Computed values

CaCu2Si2N (space group Fmmm) by HSE06 hybrid DFT => N(E) within ~0.4 eV of E_F 0.229 states/eV per atom
ZrTa2AlC2 (space group P6_3mc) by HISS => N(E) within ~0.4 eV of E_F 0.247 states/eV per atom
Ti2Pt (space group C2/m) by vdW-DF-cx => N(E) within ~0.4 eV of E_F 0.742 states/eV per atom
K2N2F (space group C2/m) by HSE06 hybrid DFT => N(E) within ~0.4 eV of E_F 0.325 states/eV per atom
ZrRhSi (space group Pnma) by HLE17 => N(E) within ~0.4 eV of E_F 0.734 states/eV per atom
Ti3MoW2Ge2Si (space group Amm2) by r²SCAN-L => N(E) within ~0.4 eV of E_F 0.750 states/eV per atom, excess enthalpy over a mechanical mixture of P-62m Ti3Mo3Ge2Si and P-62m Ti3W3Ge2Si -1.386 meV/atom
Cd3In3Bi3SeS2 (space group Cm) by r2SCAN meta-GGA => N(E) within ~0.4 eV of E_F 0.076 states/eV per atom
PdAu4In (space group P-1) by HSEsol => N(E) within ~0.4 eV of E_F 0.261 states/eV per atom
LiScPt (space group P21/m) by HISS+SOC => N(E) within ~0.4 eV of E_F 0.400 states/eV per atom
ScAu4 (space group C2/m) by HSE06 hybrid DFT => N(E) within ~0.4 eV of E_F 0.218 states/eV per atom
HfTiIr6 (space group Fm-3m) by r²SCAN+rVV10 => N(E) within ~0.4 eV of E_F 0.702 states/eV per atom, excess enthalpy over a mechanical mixture of Pm-3m TiIr3 and Pm-3m HfIr3 15.20 meV/atom
Ti7MnGe4 (space group C2/m) by DFT-LDA => N(E) within ~0.4 eV of E_F 0.731 states/eV per atom
PtTeSe (space group P2/m) by r²SCAN+D3(BJ) => N(E) within ~0.4 eV of E_F 0.315 states/eV per atom, Γ-point frequency of the computational cell's topmost phonon branch 211.0 1/cm
NbPt5 (space group P2/m) by r²SCAN+SOC => N(E) within ~0.4 eV of E_F 0.724 states/eV per atom
ZrAu4 (space group I4/m) by HISS+SOC => N(E) within ~0.4 eV of E_F 0.286 states/eV per atom
W4CuAgAl6 (space group C2/m) by r²SCAN+rVV10 => N(E) within ~0.4 eV of E_F 0.476 states/eV per atom